DFT results

| Crystal | Symmetry | System | Method | Result |
|---|---|---|---|---|
| NbTaK2O6 | Fm-3m, cubic | - | DFT (PBEsol) | theoretical direct band gap 1.811 eV |
| Al5CoNbTi | P4/mmm, tetragonal | - | RPBE | average DOS within approximately ±0.2 eV of the Fermi level 0.679 states/eV per atom |
| Ni4Fe3Mn | I4/mmm, tetragonal | +0.5% uniaxial strain along [001] | MACE-MPA-0 (machine-learned potential) | strain energy per atom 0.209 meV atom⁻¹; uniaxial stress (tension positive) 1.179 GPa |
| RuZrSr2O6 | I4/m, tetragonal | - | r2SCAN+rVV10 | magnetic moment per atom 0.20 μB per atom |